First-principles data

AlInZnTe4 (space group No. 82); r2SCAN+rVV10; elastic constant (C16) 0.4 GPa